{"compound": "a-HfO₂ (6.7 OH/nm²)", "system": "reaction [C2H5O]* + Hf(MeCp)2Me(OMe) → Me* + [C2H5O]Hf(MeCp)2(OMe) (Hf(MeCp)2Me(OMe) = methoxo(methyl)bis(methylcyclopentadienyl)hafnium) at a full inhibitor layer of ethanol (bound by EtOH + OH* → C2H5O* + H2O; 5.9 per nm²), 1.19 nm² cell, gas at 10 Pa", "method": "transition-state theory on ωB97M-V//r²SCAN+rVV10", "remark": "not checked against measurements; a higher saddle may lie on the way; one patch of a glass that a learned potential made; with estimated vibrations", "log10 of the site-normalised net rate (s⁻¹) at 150 °C, parallel reactions not considered": -35.0, "log10 of the site-normalised net rate (s⁻¹) at 250 °C, parallel reactions not considered": -29.1, "log10 of the site-normalised net rate (s⁻¹) at 350 °C, parallel reactions not considered": -25.1}